DFT results

crystal; space group; case; theory; remark; result
Ta5Mo; P4/mmm; -; DFT (r2SCAN); -; "ρ_calc 15.78 g/cm3; E_compound − E_competing phases 17 meV/atom; cohesive energy of the solid 7.59 eV per atom; DOS at EF 1.05 per eV per atom"
CaHg3Sn; I4mm; -; DFT (r2SCAN); -; theoretical energy gap 0.00 eV
BaCu2O2; I41/amd; -; DFT (r2SCAN); -; formation enthalpy -1.50 eV per atom
YMnIr; P1; -; DFT (r2SCAN); -; "ρ_calc 10.27 g/cm3; cohesive energy of the solid 5.46 eV per atom; DOS at EF 0.674 per eV per atom"
La4Ni3Ir; Pmm2; -; DFT (r2SCAN); -; formation enthalpy -0.41 eV per atom
MnFeAl; Pnma; -; DFT (r2SCAN); -; formation enthalpy -0.21 eV per atom
CoIn8(PF6)7F6(1-10) slab; P-1; -; DFT (r2SCAN); perhaps lowered by a distortion; γ_surf 0.12 J/m²
La2Ag5Al5; Pmmm; V(Al)⁰ defect; DFT (r2SCAN); -; change in total supercell magnetisation on introducing a vacancy 0.00 Bohr magnetons
LiLa4AlO8; Cmmm; -; DFT (r2SCAN); -; V/N 12.9 Å3/atom
Y5W2O12; C2/m; -; r2SCAN+U; -; O vacancy formation energy E_vac at the surface 5.13 eV
Pb3Fe2Te2O12; Cc; -; r2SCAN+U; -; V/N 13.6 Å3/atom
SrSeO3; P21/m; -; r2SCAN+U ΔSCF, scaled to measurement; -; est. first 4f-to-5d transition energy of Ce(III) in absorption 3.94 eV
Co4GaGe3(11-23) slab; R3; -; DFT (r2SCAN); -; γ_surf 1.59 J/m²
cotunnite-type BaH2; -; -; DFT (r2SCAN); -; magnetic moment 0.00 μB/atom
Ba2SeO5; I4mm; -; hybrid DFT (HSE06); -; formation enthalpy -1.93 eV per atom
Ba3Mg4Ag4; Immm; -; DFT (r2SCAN); -; formation enthalpy -0.20 eV per atom
chalcopyrite-type BeSiP2; -; -; the study of doping limits (r2SCAN, against HSE06's band edges); -; "p-type pinning level E_pin − E_VBM 0.00 eV; n-type pinning energy below the CBM -0.364 eV"
Ba3La8AuF32; P1; -; PBE0; -; theoretical energy gap 3.65 eV
Pt3Be2; P-3m1; (0001) surface; DFT (r2SCAN); -; vacuum work function 4.92 eV
ZnAs2; P21/c; -; hybrid DFT (HSE06); -; "valence band complexity factor Nv*K* from HSE06 3.9; HSE06 hole effective mass along the lightest direction 0.14 mₑ; maximum effective mass of holes over all directions with the HSE06 hybrid functional 6.39 mₑ; minimum vertical separation between the two highest valence bands near the VBM (HSE06) 0.00 eV; assured Nv*K* for holes (HSE06) 3.9; assured HSE06 hole DOS effective mass 0.84 mₑ"
CuZn2InSe4; I-42m; -; r2SCAN+rVV10; -; "ρ_calc 5.56 g/cm3; E_compound − E_competing phases 5 meV/atom; cohesive energy of the solid 3.28 eV per atom"
Tm3Mg3ZnGa2; P-62m; -; DFT (r2SCAN); -; V/N 21.5 Å3/atom
Cu2HgSiSe4; Pmn21; -; HSE06 with spin-orbit coupling where it matters, at 300 K; -; HSE06 density-of-states hole mass mdh 0.71 mₑ
Al5Se8; F-43m; -; r2SCAN+rVV10; -; V/N 21.6 Å3/atom
4H-SnS2; P63mc; -; r2SCAN+rVV10; -; "shear modulus 23 GPa; elastic modulus (E) 57 GPa"
La2ScSi2; P4/mbm; -; DFT (r2SCAN); -; "resistivity × mean free path (ρλ) 25.9 10⁻¹⁶ Ω m²; ρλ along the best axis 25.1 10⁻¹⁶ Ω m²; highest ρλ among the transport axes 27.6 10⁻¹⁶ Ω m²; transport spin polarization (negative if minority spins dominate) 0.00 %"
Hf6ON(0001) slab; R-3; -; DFT (r2SCAN); -; vacuum work function 4.28 eV
NdSb3Se6; P21/m; interstitial Nd; a hydrogen-like model (on r2SCAN+rVV10's band mass); "a hydrogen-like estimate; 4f levels left out"; HSE06 donor ionization energy 0.00 eV
AlV3O9; C2/c; -; DFT (r2SCAN); -; magnetic moment 0.00 μB/atom
Ge2SiO6(110) slab; Ibam; -; DFT (r2SCAN); -; γ_surf 1.07 J/m²
Cu2In2Te3S; C2; Li(i) defect; the study of a defect (r2SCAN+rVV10, against HSE06's band edges); -; "E_f(defect) at EF = (EV + EC)/2 for the most favorable chemical potentials 1.12 eV; interstitial formation energy at mid-gap (elemental reference) -0.84 eV"
TiV5C6; C2/m; (10-1) surface; DFT (r2SCAN); -; vacuum work function 4.12 eV